Calculated properties

transition-state theory with Eckart tunneling on CCSD(T)//ωB97X-D3(BJ) predicts that the gas-phase formation of SiH2(CH3)2 and GeH3CH3 from SiH(CH3)3 and GeH4 via ligand exchange (remark: not checked against measurements; its basis overbinds saddles with such heavy atoms, so the barrier is probably too low) has a log10(k∞/cm³ molecule⁻¹ s⁻¹) at 100 °C of -60.0, a log10(k∞/cm³ molecule⁻¹ s⁻¹) at 200 °C of -50.1, a log10(k∞/cm³ molecule⁻¹ s⁻¹) at 300 °C of -43.7 and a log10(k∞/cm³ molecule⁻¹ s⁻¹) at 400 °C of -39.2.